Hf4Mn in I4/m, on the lattice of Ta4Mn | MACE-MPA-0 (machine-learned potential) | elastic constant C44: 64.59 GPa | Poisson's ratio (Voigt–Reuss–Hill average): 0.416 | polycrystalline longitudinal elastic wave velocity vl: 4.000 km/s | polycrystalline shear wave velocity: 1.514 km/s | ΘD (elastic): 200.2 K
C22H24S2 in P-1, at 1 GPa | DFT (LDA) (remark: doubtful) | reciprocal of the direction-averaged inverse hole effective mass: 2.983 m₀
rock-salt HfN | RPA@r2SCAN | ΔHf: -1.77 eV/atom [experimental value: formation enthalpy -88.2 kcal/mol, or -1.91 eV/atom (B1, 298 K)]
GaAl₂P₃ in P3m1, #156, under uniaxial strain of +0.8% in the [0001] direction | DFT-PBEsol | strain energy per atom: 0.578 meV per atom | applied uniaxial stress (σ > 0 for tension): 1.196 GPa
NbTiN in P4/nmm, #129, cell parameters taken from NbCrN | DFT (r2SCAN) | average distance from each atom to its closest neighbor: 2.105 Å | mean first-shell distance ⟨R⟩ for the Ti site: 2.085 Å
hexagonal CsNiF₃ in P6₃/mmc, #194, treated as non-magnetic | DFT-PBEsol | calculated VBM–CBM gap: 0.00 eV
Ca4Pd3PtZn2 in C2 | DFT-PBEsol | electronic density of states near the Fermi level (within about 0.2 eV): 0.402 states/eV per atom | G_Hill: 31.11 GPa | isotropic Young's modulus in the Voigt–Reuss–Hill (VRH) scheme: 81.97 GPa | Poisson's ratio (Voigt–Reuss–Hill average): 0.318 | polycrystalline longitudinal elastic wave velocity vl: 4.234 km/s | polycrystalline shear wave velocity: 2.189 km/s
Zr4Pt4SnGeSi2 in Pm | TASK | calculated VBM–CBM gap: 1.45 eV
La₂CuN₃ in Immm, #71, +2.4% (100) biaxial strain | DFT (LDA) | electronic density of states near the Fermi level (within about 0.2 eV): 0.746 states/eV per atom | largest local spin magnetic moment μ_spin: 0.000 Bohr magnetons
CdMn₂O₄ in Imma, #74 | hybrid DFT (HSE06) | bulk modulus B0: 136 GPa
Pd₆Cu₂Zn in Fmmm, #69 | PET-OMat-S (machine-learned potential) | bulk modulus B0: 153 GPa
KAuF₄ in P4/mmm, #123 | HSE03 | calculated VBM–CBM gap: 0.00 eV
MgZnSe₂ in R3m, #160 | DFT (r2SCAN) | conduction-band effective mass: 0.16 m₀
MnPbSb₂O₈ in Cmmm, #65 | PBEsol+DMFT | largest screened d-shell local moment in the paramagnetic phase: 3.857 Bohr magnetons | maximum equal-time d-shell moment: 3.936 Bohr magnetons
Ga₂SeS in R3m, #160, +1% (0001) biaxial strain | HSE06@PBE | calculated smallest direct gap: 1.816 eV
VAl₂Fe in I4/mmm, #139 | SevenNet-0 (machine-learned potential) | average volume per atom: 13.3 Å³ per atom
Sc₄TiMnCo₆ in P-3m1, #164 | DFT (r2SCAN) (remark: doubtful) | ΔHf: -0.26 eV/atom
CaWO₄ in P2/c, #13 | DFT (r2SCAN) | ΔHf: -2.85 eV/atom [experimental value: CaWO4 (I41/a): formation enthalpy -387 kcal/mol, or -2.8 eV/atom (298 K)]
Ag₃Sn₂Sb in P4/mmm, #123 | DFT-PBEsol | 193 nm refractive index: 0.715 | k (193 nm): 1.943
VAu in P2₁/m, #11 | hybrid DFT (HSE06) (remark: doubtful: it includes the strain energy of another functional's geometry) | ΔHf: 0.00 eV/atom
CrNi3 in Pmmn | PET-OMat-S (machine-learned potential) | ΔHf: -0.01 eV/atom
wurtzite GaP in P6₃mc, #186, +1.12% shear, axes [1-100] and [11-20] | SevenNet-0 (machine-learned potential) | strain energy per atom: 0.234 meV per atom | tangential stress: 0.324 GPa
Hf₃NiP in Cmcm, #63 | BEEF-vdW | average volume per atom: 18.7 Å³ per atom
TiMnFe₂ in P4/mmm, #123 | DFT-PBEsol | average volume per atom: 11.5 Å³ per atom
C6H2B2Cl2O4 in P-1, at 2 GPa | HSE06+D3(BJ) | conduction-band effective mass: 1.45 m₀
Na₂Nb₂Se₃S in P3m1, #156 | MACE-MPA-0 (machine-learned potential) | G_Hill: 43.55 GPa | isotropic Young's modulus in the Voigt–Reuss–Hill (VRH) scheme: 109.2 GPa | elastic constant C11: 159.3 GPa | elastic constant C12: 60.64 GPa | elastic constant C13: 32.35 GPa | elastic constant C33: 112.2 GPa
SrAg₂Ga₃ in P6/mmm, #191 | DFT (LDA) | electronic density of states near the Fermi level (within about 0.2 eV): 0.290 states/eV per atom
SrCaHf₂O₆ in P4/mmm, #123 | DFT-PBEsol | ΔHf: -3.31 eV/atom
LiCuIn₂Se₂S₂ in C2, #5 | hybrid DFT (HSE06) | calculated smallest direct gap: 1.825 eV | reciprocal of the direction-averaged inverse hole effective mass: 0.449 m₀
Ni₂AgSn in F-43m, #216 | DFT (LDA) (remark: doubtful: it includes the strain energy of another functional's geometry) | ΔHf: 0.08 eV/atom
Re5Fe3 in Cmmm | DFT-PBEsol | bulk modulus B0: 361 GPa
Ir₁₂Co₂Ni in I4/m, #87 | DFT (LDA) | magnetization M: 0.21 μ_B/atom